Q: What does r²SCAN give for C on B's site next to a vacancy of B in BN (F-43m) (charge -2, atom: C with 4 N at 1.39 to 1.57 Å, part of the defect)?
A: The Bader charge of C (ground state) is 1.22 e.

Task: estimate the HSE06 result for N on O's site in amorphous In-Ga-Zn oxide (In:Ga:Zn = 2:3:1) (at an O site originally bonded to Ga at 1.87 Å, In at 2.12 Å, In at 2.14 Å) (remark: a learned potential made the glass; not checked against measurements, and a related check on crystals missed; one site in one model).
Answer: reaction energy of filling the O vacancy (negative if favourable) (from ½N2, charge 0 when empty and -1 when filled, Fermi level at the conduction band minimum) 0.79 eV and reaction energy of filling the O vacancy (negative if favourable) (from ½N2, charge +2 when empty and -1 when filled, Fermi level at the conduction band minimum) 0.55 eV

Task: estimate the optB88-vdW//r2SCAN+rVV10 result for TiI4 adsorbed on a-SiO₂ with a surface OH coverage of 4.1 per nm² (in-plane cell area 1.45 nm²) (remark: not checked against measurements; one patch of a glass that a learned potential made; the slab has a lower form).
Answer: molecular adsorption energy (negative if bound) -0.82 eV

Task: estimate the r²SCAN result for D019 MgCd3 (P63/mmc) (r2SCAN structure).
Answer: ballistic conductance per area (across the (0001) plane) 0.580 ×10¹⁵ S/m², ballistic conductance per area (across the (10-10) plane) 0.572 ×10¹⁵ S/m², ballistic conductance per area (across the (11-20) plane) 0.584 ×10¹⁵ S/m² and ballistic conductance per area (across the (10-11) plane) 0.597 ×10¹⁵ S/m²

Task: estimate the HSE06 on r2SCAN geometries result for a Zn atom (neighbours O at 2.00, 2.12, 2.14 and 2.15 Å; H at 1.72 Å; nearest metal In at 3.07 Å; 1.72 Å from the defect) at an O vacancy holding two H (charge +2; as one H on metal and a hydroxyl; the missing O was bonded to 2 Ga and 1 Zn; nearest metals Ga at 2.0 Å, Zn at 2.1 Å, Ga at 2.5 Å, Ga at 3.1 Å and In at 3.4 Å) in amorphous InGaZnO4 (remark: such values missed their lab check; a learned potential made the glass).
Answer: quadrupole coupling C_Q of ⁶⁷Zn 17.8 MHz and field-gradient asymmetry η 0.71

Q: What does B2GP-PLYP-D3(BJ)//ωB97X-D3(BJ) give for the gas-phase dissociative electron attachment e⁻ + TiCl4(NCMe) → TiCl4⁻ + MeCN (NCMe: acetonitrile) (remark: not checked against measurements)?
A: The thermochemical threshold energy at 0 K is -2.23 eV.

Q: What does DD-PBE0 on HSE06 geometries give for a C-for-O substitution in polar orthorhombic HfO₂ (Pca2₁) (charge +3, spin 1/2, on the O site with 4 Hf at a mean 2.18 Å, about C1 symmetry, nucleus: C with 2 O at 1.39 Å and 3 Hf at 2.25 to 2.74 Å, part of the defect and with the most spin) (remark: the electron may be partly the host's own)?
A: The isotropic ¹³C hyperfine coupling a is 77.3 MHz, the axial ¹³C hyperfine coupling b (A∥ = a + 2b) is 64.5 MHz and the net spin on the atom (in its Voronoi cell) is 0.573 electrons.

Task: estimate the LAK result for Co₆ZrGe₆ (P6/mmm) (crystal structure from r2SCAN).
Answer: product ρλ of resistivity and mean free path (constant mean free path, along a) 30.0 ×10⁻¹⁶ Ω m², product ρλ of resistivity and mean free path (constant mean free path, along c) 7.45 ×10⁻¹⁶ Ω m² and product ρλ of resistivity and mean free path (constant mean free path, from the conductivity's mean over directions) 14.9 ×10⁻¹⁶ Ω m²

Q: What does r²SCAN give for diffusion of the Al self-interstitial along the metastable form of the coincidence interface of NiAl(110) with N-terminated wurtzite AlN(000-1) (8:11 lattice match, 12.4° rotation, strains of 3.7% and -2.7% in AlN) (remark: this method missed its lab check; an idealized interface; the defect's lowest form includes an antisite, and might come apart; the clean interface may be only metastable)?
A: The segregation energy from the same defect in bulk NiAl (negative if bound) is -5.69 eV.

Q: What does r2SCAN-D4//ωB97X-D3(BJ) give for neutral loss of AsH₃ on electron ionization of gaseous MoO₂Cl₂(AsH₃) (products: MoO₂Cl₂⁺ + AsH₃ + 2 e⁻) (remark: not checked against measurements)?
A: The thermochemical threshold energy at 0 K is 11.39 eV.

Task: estimate the HISS result for a Si dangling bond (backed by three N) near the interface of Si3N4 on the polar faces of GaN (5.1 Å into the amorphous Si3N4 from interface 2, the N face, (000-1), of GaN against Si3N4, total charge 0, reaction: Si• + HF → Si-F + H) (remark: one path at one site in one model; the start was held apart, and is no minimum; a higher saddle may be missing; more than one step, with one saddle converged; the path dips below its start; not checked against measurements).
Answer: forward barrier 0.39 eV

Task: estimate the rev-vdW-DF2//r2SCAN+rVV10 result for H₂S on clean InAs(110) (associative (non-dissociative) adsorption at 0.64 nm⁻²) (remark: the same calculation in r2SCAN+rVV10 missed its lab check).
Answer: adsorption energy (negative if bound) -0.68 eV

Task: estimate the transition-state theory on rev-vdW-DF2//r2SCAN+rVV10 result for the reaction O-H* + MoO2Cl2 → O-MoO2Cl* + HCl at a full inhibitor layer of trichloro(propyl)silane (bound by Si(nPr)Cl3 + H* → SiC3H7Cl2* + HCl; 2.7 per nm²), less one molecule per cell, on a-Al₂O₃ with a surface OH coverage of 7.2 per nm² (surface cell area 1.11 nm², p = 10 Pa) (remark: not checked against measurements; one patch of a glass that a learned potential made; the slab has a lower form; with estimated vibrations).
Answer: Arrhenius activation energy of desorption of the gaseous product (400 °C) 0.48 eV and log10 of the rate constant of desorption of the gaseous product in s⁻¹ (400 °C) 12.6

Q: What does r2SCAN+rVV10 give for Ca-doped wurtzite Al₀.₇₅Sc₀.₂₅N with 6.25% cation substitution and compensating N vacancies on 2.08% of N sites (stress-free, single Al₃₃Sc₁₂Ca₃N₄₇ special quasirandom structure, lowest-barrier path found without constraints for polarization reversal in 48 formula units)?
A: The volume per cation site (at the transition state) is 23.44 Å³, the c/a ratio (at the transition state) is 1.533 and the calculated band gap (at the transition state) is 1.90 eV.

Task: estimate the optB88-vdW//rev-vdW-DF2 result for the splitting of RuCl(CO)₂* into RuCl(CO)* and CO* on the RuAl(100) surface with aluminum as the outermost layer (remark: the same calculation in rev-vdW-DF2 missed its lab check).
Answer: activation barrier from the adsorbed reactant 1.56 eV

Task: estimate the a mean-field microkinetic model on r2SCAN+rVV10//rev-vdW-DF2 (worse than guessing on published processes) result for thermal ALD of IrAl on Al/Ir-terminated IrAl(110) from IrCp(CO)2, then Al(CH3)3 (doses: 10 Pa for 2 s then 100 Pa for 10 s, with 5 s purges) (remark: this model missed its lab check; the model has no sink for the precursor's carbon, so any that stays limits growth; no growth of IrAl, with solid C favoured; that may be false, as this functional puts deposition too far uphill).
Answer: net Al growth per cycle (100 °C) 0.00 atoms/nm² and net Ir growth per cycle (100 °C) 0.00 atoms/nm²

Q: What does ωB97M-V//ωB97X-D3(BJ) give for the gas-phase DEA reaction CF₃CF=CH₂ + e⁻ → CH₂CFCF₂ + F⁻ (parent molecule: 2,3,3,3-tetrafluoropropene) (remark: not checked against measurements)?
A: The thermochemical threshold energy at 0 K is 1.67 eV.

Q: What does HSE06 on r2SCAN geometries give for a PKA on the Ge sublattice of Ge (Fd-3m) (primary knock-on atom with 4 bonds to Ge, given 20.6 eV of kinetic energy along [-1 0.19 0], 47° from head-on with a bonded neighbor, aimed 1.5 Å wide of the Ge atom 4.5 Å ahead, one 144-atom simulation at 0 K) (remark: not checked against measurements)?
A: The potential energy over the perfect crystal's (at the trajectory's highest frame) is 18.20 eV.

Task: estimate the rev-vdW-DF2//r2SCAN+rVV10 result for the reaction Ru(tmm)(CO)3 → Ru(tmm)(CO)2* + CO (Ru(tmm)(CO)3 = tricarbonyl(trimethylenemethane)ruthenium) at a full inhibitor layer of butanethiol (bound by BuSH + OH* → C4H9S* + H2O; 3.0 per nm²), less one molecule per cell, on hydroxylated monoclinic ZrO2(-111), with 4.5 bridging OH per nm² (1.33 nm² cell) (remark: not checked against measurements; from a constrained structure, not a true saddle; the constraint may raise the top).
Answer: transition-state energy (relative to the separated reactants) 1.22 eV, activation barrier (from the adsorbed state) 2.04 eV and shift of the transition-state energy by the inhibitor (inhibited less uninhibited surface, each at its best site) 0.30 eV

Task: estimate the r²SCAN result for a MIM capacitor stack with an amorphous SiO₂ dielectric, Mo(110) electrodes and 1.8 added O atoms per nm² (interface-1) (remark: one small model of the interface).
Answer: areal density of Mo-O bonds from electrode to oxide 13.4 per nm², mean length of Mo-O bonds from electrode to oxide 2.19 Å, areal density of Mo-Si bonds from electrode to oxide 4.5 per nm² and mean length of Mo-Si bonds from electrode to oxide 2.70 Å

Task: estimate the rev-vdW-DF2 result for breakdown of CHCHCCHCH already adsorbed on molybdenum (110) into CHCHC* and C₂H₂* (remark: not checked against measurements).
Answer: reaction energy (each species adsorbed separately) -0.74 eV

Q: What does r2SCAN+rVV10 give for sphalerite-structure GaN:Sb (8.33 at.% of cations) (zero stress, one Ga₄₄Sb₄N₄₈ special quasirandom structure (SQS))?
A: The mean Bader charge of Ga is 1.65 e, the mean Bader charge of Sb is 1.52 e and the mean Bader charge of N is -1.64 e.

Task: estimate the ωB97M-V/SMD//B3LYP-D4 result for the aqueous cleavage of the Si-Ge bond of Si(OSiH3)(GeH3)2-GeH3 (a cluster model of SiGe under its native oxide) by water (3 further explicit waters, in pure water, direct path with no adduct) (remark: this method missed its lab check; ωB97M-V's barriers for Ge and SiGe are far above those from measured etch rates).
Answer: gas-phase electronic part of the Gibbs energy barrier at 25 °C 92.0 kJ/mol, continuum solvation part of the Gibbs energy barrier at 25 °C -51.2 kJ/mol, zero-point part of the Gibbs energy barrier at 25 °C -2.1 kJ/mol, thermal enthalpy part of the Gibbs energy barrier at 25 °C -0.7 kJ/mol and entropic (-TΔS) part of the Gibbs energy barrier at 25 °C 48.2 kJ/mol

Q: What does transition-state theory on r2SCAN+rVV10 give for (tert-butylimido)tris(dimethylamido)tantalum adsorbed on a full inhibitor layer of (dimethylamino)trimethylsilane (bound by SiMe3(NMe2) → SiC5H14N* + ½ H2; 1.9 per nm²), less one molecule per cell, on clean Ru(0001) surface (in-plane cell area 1.57 nm²) (remark: not checked against measurements; with estimated vibrations)?
A: The Arrhenius activation energy of molecular desorption (250 °C) is 2.48 eV, the log10 of the prefactor of molecular desorption in s⁻¹ (250 °C) is 23.6, the log10 of the rate constant of molecular desorption in s⁻¹ (150 °C) is -5.9, the log10 of the rate constant of molecular desorption in s⁻¹ (250 °C) is -0.2 and the log10 of the rate constant of molecular desorption in s⁻¹ (350 °C) is 3.6.